First-principles data

Q: What does r2SCAN+rVV10//rev-vdW-DF2 give for NH2 adsorbed on Ru(0001) precovered with 1.3 dmbd per nm² (1.59 nm² cell, dmbd: 2,3-dimethylbutadiene) (remark: the same calculation in rev-vdW-DF2 missed its lab check on clean surfaces)?
A: The formation energy relative to NH3(g) and H2(g) is -0.67 eV.

Q: What does DFT-r2SCAN give for an In atom (bonded to 6 O; to 7 O without the defect; 2.73 Å from the defect) at interstitial H (charge +1; as a hydroxyl; nearest metals Ga at 2.5 Å, Ga at 2.7 Å, In at 2.7 Å, In at 2.7 Å and Ga at 2.8 Å) in indium gallium oxide (amorphous, 1 In per 1 Ga) (remark: not checked against measurements; a learned potential made the glass; without the cell's charged background, about 0.2 eV higher per unit of positive charge; with the core hole its sign may differ)?
A: The initial-state In 1s binding energy relative to the average for indium in the defect-free film is -0.11 eV and the In 1s BE shift (initial state only, same atom, defective minus pristine) is 0.09 eV.

Q: What does r2SCAN on HSE06 geometries give for a Ru_i center in m-HfO2 (charge +1, spin 1/2, about Ci symmetry, nucleus: Hf with 7 O at 2.03 to 2.28 Å, 4.72 Å from the atom with the most spin, mean of 2 alike)?
A: The N↑ − N↓ in the atom's Voronoi cell is 0.007 electrons.

Task: estimate the DFT-r2SCAN result for bromine hopping between interstitial positions in tetragonal CuAl2 (I4/mcm) (remark: not checked against measurements; the small cell strains the interstitial, raising its energy; the small cell strains the saddle, raising its energy; the whole cell distorts at a saddle, so it may depend much on the cell's size; one hop wasn't confirmed by a DFT saddle, so a barrier may be higher).
Answer: 3D migration energy barrier Em without zero-point correction 2.05 eV and zero-point-corrected energy barrier to three-dimensional migration 2.04 eV

Task: estimate the r2SCAN+rVV10 result for the reaction Hf(NMe2)4 → Hf(NMe2)3* + NMe2* (dissociative adsorption) on bare TiN(100) (1.16 nm² cell) (remark: this method missed its lab check on barriers; crowded by its periodic images; its electronic state is in doubt).
Answer: ΔE‡ (from the adsorbed state) 1.22 eV, apparent barrier referenced to separated reactants -1.81 eV, barrier for the reverse reaction 0.68 eV and overall reaction barrier, maximum energy rise from any state to a subsequent state 1.22 eV

Q: What does HSE06 ΔSCF on r2SCAN+rVV10 geometries give for a Cl atom (bonded to Al; one of 3 alike) of gaseous aluminium trichloride (AlCl3) (isolated molecule) (remark: its lab check passed, but lacked some of these elements)?
A: The chlorine 2p3/2 ionisation energy referred to the vacuum level and calibrated against one measured line is 206.43 eV and the Cl 2p3/2 binding energy shift relative to Cl bonded to H in gas-phase HCl is -0.96 eV.

Q: What does transition-state theory on rev-vdW-DF2//r2SCAN+rVV10 give for the reaction Hf(NMe2)4 → Hf(NMe2)3* + NMe2* (Hf(NMe2)4 = tetrakis(dimethylamido)hafnium) at a full inhibitor layer of butylphosphonic acid (bound by BuPO3H2 + OH* → PC4H10O3* + H2O; 5.6 per nm²), less one molecule per cell, on Cu2O(100) with 5.6 bridging OH per nm² (a model of copper's native oxide) (1.43 nm² cell, gas at 10 Pa) (remark: not checked against measurements; from a constrained structure, not a true saddle; the reference layer relaxed to a lower form; with estimated vibrations)?
A: The log k (base 10, k in s⁻¹) for the surface reaction from the adsorbed state at 250 °C is -68.9.

Task: estimate the PBE0-D3(BJ) on r2SCAN+rVV10 geometries result for the reaction Si-H + HBr → Si-Br + H2 of one molecule with one Si-H bond in a-SiN:H with 20 at.% H (Si44N62H26 model) (at one 1.48 Å bond picked for a low product, with the attacked Si bonded to 1 H and 3 N, and the leaving H to 1 Si) (remark: not checked against measurements; the glass is a bond-switching model).
Answer: E(pre-reaction complex) − E(empty glass) − E(free molecule) -0.79 eV

Q: What does r2SCAN on HSE06 geometries give for a Fe_Ti center in rutile TiO2 (P4_2/mnm) (charge +2, spin 2, about Cs symmetry, nucleus: O with 1 Fe at 1.90 Å and 2 Ti at 1.95 to 2.00 Å, 1.9 Å from the atom with the most spin, mean of 2 alike)?
A: The e²qQ/h for ¹⁷O is -4.02 MHz and the N↑ − N↓ in the atom's Voronoi cell is 0.077 electrons.

Task: estimate the r2SCAN ΔSCF result for an O atom (of a hydroxyl; neighbours Zn at 1.96 Å (which has 4 O), In at 2.08 Å (5 O); H at 0.976 Å; 0.98 Å from the defect) at interstitial H (charge -1; as a hydroxyl; nearest metals Zn at 2.4 Å, Zn at 2.4 Å, In at 2.5 Å, In at 2.6 Å and Zn at 3.4 Å) in indium zinc oxide (amorphous, 1 In per 3 Zn) (remark: a learned potential made the glass; it may ionize in a larger cell; metals trap two of the electrons, and in HSE06 such forms are almost never as stable as charge +1; without the cell's charged background, about 0.2 eV higher per unit of positive charge).
Answer: O 1s core-level binding energy shift relative to the O average in the defect-free film 0.80 eV

Task: estimate the DFT-HSE06 result for a Si atom (bonded to 1 O at 1.64 Å and 3 Si at 2.34 to 2.43 Å; bonded to the added O; 0.7 Å into the Si from the interface) at a Si dangling bond (backed by three Si, a model of the Pb1 centre) with added OH (charge 0; 0.5 Å into the amorphous SiO2 from the interface) in a stack of SiO2 layer on the (001) surface of silicon (remark: one small model of the interface).
Answer: Si IAO charge (ground state) 0.49 e

Task: estimate the scalar-relativistic LDA result for an isolated pair of neutral Zr and Ru atoms (lowest electronic state found, spin-unrestricted) (remark: unlike r2SCAN's).
Answer: net number of unpaired electrons at 0.3 Å 0.00, net number of unpaired electrons at 0.5 Å 0.00 and net number of unpaired electrons at 0.7 Å 0.00